r2SCAN predicts that DyNi4B [P6/mmm, No. 191] has an optical dielectric constant (real part, 633 nm) of -5.9 and an optical dielectric constant (imaginary part, 633 nm) of 27.
r2SCAN predicts that SrNiGe [P213, No. 198] has an optical dielectric constant (real part, 633 nm) of -1.1 and an optical dielectric constant (imaginary part, 633 nm) of 20.
r2SCAN gives BaPt2InGa [P4/nmm, No. 129] an optical dielectric constant (real part, 633 nm) of -9.3 and an optical dielectric constant (imaginary part, 633 nm) of 15.
r2SCAN gives Ti2PdC [P63/mmc] an optical dielectric constant (real part, 633 nm) of 4.6 and an optical dielectric constant (imaginary part, 633 nm) of 14.
r2SCAN gives HfTi2Zn [P4/mmm, No. 123] an optical dielectric constant (real part, 633 nm) of -4.3 and an optical dielectric constant (imaginary part, 633 nm) of 24.
r2SCAN gives CaPd8Pt4 [I4/mmm, No. 139] an optical dielectric constant (real part, 633 nm) of -12 and an optical dielectric constant (imaginary part, 633 nm) of 18.
r2SCAN predicts that ThRhGa [P-62m] has an optical dielectric constant (real part, 633 nm) of 0.27 and an optical dielectric constant (imaginary part, 633 nm) of 20.
r2SCAN gives Pt4SnGe [C2/c, No. 15] an optical dielectric constant (real part, 633 nm) of -4.1 and an optical dielectric constant (imaginary part, 633 nm) of 21.
r2SCAN gives YRhGe [Cmcm] an optical dielectric constant (real part, 633 nm) of 2.0 and an optical dielectric constant (imaginary part, 633 nm) of 26.
r²SCAN+rVV10 gives BiScS2 [C2/c, No. 15] an optical dielectric constant (real part, 633 nm) of 11 and an optical dielectric constant (imaginary part, 633 nm) of 7.4.
r2SCAN predicts that Pd8InGe2 [Immm] has an optical dielectric constant (real part, 633 nm) of -8.6 and an optical dielectric constant (imaginary part, 633 nm) of 21.
r2SCAN gives ScPd7Ge2 [I4/mmm, No. 139] an optical dielectric constant (real part, 633 nm) of 2.8 and an optical dielectric constant (imaginary part, 633 nm) of 26.